Simulation summary

Ta2NbVO10 (Pm) by PET-OMat-S (machine-learned potential) (remark: doubtful: the cell and its end members may not have kept one structure) → energy of mixing from TaNbO5 and TaVO5 in the P2/m structure 16.88 meV/atom